DFT results

NbAu in P4/mmm, +1% biaxial strain in the (001) plane | DFT-r2SCAN | strain component in the direction normal to (001) -1.135 %